Computed values

Task: estimate the DFT (PBE) result for Sc2CuP2 [P63/mmc].
Answer: magnetic moment 0.00 μB per atom